Simulation summary

| compound | symmetry | case | method | remark | result |
|---|---|---|---|---|---|
| Zr2ReRh | P4/mmm | on the lattice of Zr2FeRh | DFT (r2SCAN) | doubtful | mean Fermi velocity 4.926 10⁵ m/s |
| As3 Au4 P1 Sr4 | Imm2, #44 | (001) in-plane biaxial strain of -1% | MACE-MPA-0 (machine-learned potential) | - | energy relative to the unstrained cell 1.056 meV/atom; mean in-plane stress, positive in tension -0.644 GPa |